Computed values

Task: estimate the BEEF-vdW result for Vac_Zn⁰ in SrMg₄Zn (Pmma) (48 atoms per supercell, pure elements as reference) (remark: doubtful: it includes the strain energy of another functional's geometry).
Answer: defect formation energy 0.74 eV

Q: What does DFT-HSE06 give for Vac_N⁰ in pyrite-type PdN₂ (Pa3̄) (supercell of 48 atoms, under palladium-rich conditions) (remark: doubtful: it includes the strain energy of another functional's geometry)?
A: The defect formation energy is 3.21 eV.

Q: What does DFT (LDA) give for Vac_Se⁰ (next to 1 Cd and 3 Hg) in BeCdHg₆Se₈ (P4̄2m) (32 atoms per supercell, pure elements as reference) (remark: doubtful: it includes the strain energy of another functional's geometry)?
A: The defect formation energy is 2.06 eV.

Q: What does DFT-HSE06 give for a neutral Ga-on-Sb antisite (site 3 of 6) in In3Ga5P2Sb6 (Pmm2) (32-atom cell, from the pure elements) (remark: doubtful: it includes the strain energy of another functional's geometry)?
A: The defect formation energy is 1.33 eV.

Task: estimate the DFT-HSE06 result for a neutral Pd-on-Cu antisite (next to 2 Cu and 10 Pd) in Pd13Cu3 (Amm2) (32-atom cell, Pd-rich) (remark: doubtful: it includes the strain energy of another functional's geometry).
Answer: defect formation energy -0.03 eV

Q: What does DFT-HSE06 give for a neutral In vacancy in Mg9In2Sn (P4/mmm) (24-atom cell, from the pure elements) (remark: doubtful: it includes the strain energy of another functional's geometry)?
A: The defect formation energy is 1.43 eV.

Q: What does DFT-PBEsol give for Va_Si⁰ (next to 2 Si, 2 Ti and 2 V) in TiTa₂VSi₈ (C2) (36 atoms per supercell, pure elements as reference)?
A: The defect formation energy is -0.55 eV.

Q: What does DFT-PBEsol give for Vac_Ta⁰ (site 2 of 2) in Ta₂MoAlN₂ (P4/nmm) (48 atoms per supercell, pure elements as reference) (remark: doubtful)?
A: The defect formation energy is 0.02 eV.

Q: What does DFT-HSE06 give for In_As⁰ in In₃AlN₃As (Pm) (32 atoms per supercell, pure elements as reference) (remark: doubtful: it includes the strain energy of another functional's geometry)?
A: The defect formation energy is -0.74 eV.

Task: estimate the DFT-r2SCAN result for a neutral Sb vacancy (8-fold site) in La3ZrSb5 (P63/mcm) (36-atom cell, from the pure elements).
Answer: defect formation energy 1.43 eV

Task: estimate the BEEF-vdW result for Al_Zn⁰ in Zn₂In₃AlO₈ (R3̄m) (28 atoms per supercell, pure elements as reference) (remark: doubtful: it includes the strain energy of another functional's geometry).
Answer: defect formation energy -1.80 eV

Q: What does DFT-HSE06 give for a neutral B interstitial in Ti3Ir (Fm-3m) (32-atom cell, Ir-rich) (remark: doubtful: it includes the strain energy of another functional's geometry)?
A: The defect formation energy is -0.25 eV.

Task: estimate the DFT-PBEsol result for Al_Y⁰ in YSc₂AlN₄ (R3̄m) (32 atoms per supercell, pure elements as reference).
Answer: defect formation energy 1.76 eV

Task: estimate the r2SCAN+D3(BJ) result for Hfᵢ⁰ in HfZrSe₃Te (Pm) (24 atoms per supercell, pure elements as reference) (remark: doubtful).
Answer: defect formation energy -0.98 eV

Task: estimate the DFT-PBEsol result for Vac_Ca⁰ in Ca₂Zn₇Al (P4̄m2) (30 atoms per supercell, pure elements as reference).
Answer: defect formation energy 3.14 eV

Task: estimate the r2SCAN+SOC result for a neutral Te vacancy (site 1 of 2) in La6AsP2Te3 (P-1) (36-atom cell, from the pure elements) (remark: doubtful: it includes the strain energy of another functional's geometry).
Answer: defect formation energy 4.39 eV

Task: estimate the DFT-HSE06 result for Vac_Pt⁰ in a sheet of Ge₂PtS₂Te₂ (35 atoms per supercell, pure elements as reference).
Answer: defect formation energy 2.99 eV

Q: What does r2SCAN+rVV10 give for Vac_S⁰ (site 3 of 10) in Hf₂ZrSn₂S₁₀ (Cm) (30 atoms per supercell, pure elements as reference) (remark: doubtful: it includes the strain energy of another functional's geometry)?
A: The defect formation energy is 2.87 eV.

Q: What does DFT-PBEsol give for a neutral Cl interstitial in KNa2SbCl6 (R3) (30-atom cell, from the pure elements)?
A: The defect formation energy is 0.49 eV.

Q: What does r2SCAN+SOC give for Nᵢ⁰ in Ta₃TiC₂Sn₂ (P3m1) (32 atoms per supercell, pure elements as reference)?
A: The defect formation energy is 1.26 eV.

Q: What does DFT-r2SCAN give for Mn_B⁰ in MnB₂ (P6/mmm) (supercell of 24 atoms, under manganese-rich conditions) (remark: doubtful: it includes the strain energy of another functional's geometry)?
A: The defect formation energy is 4.34 eV.

Q: What does DFT-HSE06 give for a neutral Co vacancy (next to 11 Co and 1 Rh) in RhCo8 (I4/mmm) (27-atom cell, Rh-rich) (remark: doubtful: it includes the strain energy of another functional's geometry)?
A: The defect formation energy is 1.22 eV.

Q: What does HSE06+D3(BJ) give for S_Se⁰ (site 7 of 7) in ordered InSe₀.₈₇₅S₀.₁₂₅ (P3m1) (48 atoms per supercell, pure elements as reference) (remark: doubtful: it includes the strain energy of another functional's geometry)?
A: The defect formation energy is -0.17 eV.

Task: estimate the vdW-DF-cx result for Vac_Cd⁰ (site 1 of 3) in Cd₅ZnS₃Se₃ (R3) (24 atoms per supercell, pure elements as reference) (remark: doubtful).
Answer: defect formation energy 3.04 eV

Task: estimate the r2SCAN+SOC result for Vac_Zr⁰ (next to 3 C and 3 N) in Zr₃NbC₂N₂ (R3̄m) (32 atoms per supercell, pure elements as reference).
Answer: defect formation energy 4.63 eV

Q: What does MS0 give for a neutral F vacancy in Cs2BiF6 (P-3m1) (27-atom cell, from the pure elements) (remark: doubtful: it includes the strain energy of another functional's geometry)?
A: The defect formation energy is 1.49 eV.

Q: What does DFT-HSE06 give for Vac_Al⁰ (site 3 of 4) in FeAl₅ (P2₁/m) (supercell of 36 atoms, under iron-rich conditions) (remark: doubtful: it includes the strain energy of another functional's geometry)?
A: The defect formation energy is 1.41 eV.

Q: What does DFT (LDA) give for a neutral Al vacancy (site 2 of 3) in GaAl3N4 (P-1) (32-atom cell, from the pure elements) (remark: doubtful: it includes the strain energy of another functional's geometry)?
A: The defect formation energy is 8.10 eV.

Q: What does DFT-r2SCAN give for Vac_Ta⁰ in ZrTi₂TaGe₂ (P4mm) (24 atoms per supercell, pure elements as reference)?
A: The defect formation energy is 2.77 eV.

Task: estimate the DFT (LDA) result for a neutral Pt vacancy in Pt2CuZn (P4/mmm) (32-atom cell, from the pure elements).
Answer: defect formation energy 1.74 eV

Q: What does DFT-r2SCAN give for Vac_Si⁰ (site 2 of 6) in GeSi₆C₆Sn (Cm) (28 atoms per supercell, pure elements as reference)?
A: The defect formation energy is 0.75 eV.

Q: What does DFT-PBEsol give for Ni_Zr⁰ in ZrNi₃Ge₂Si₂ (Pm) (32 atoms per supercell, pure elements as reference)?
A: The defect formation energy is 1.81 eV.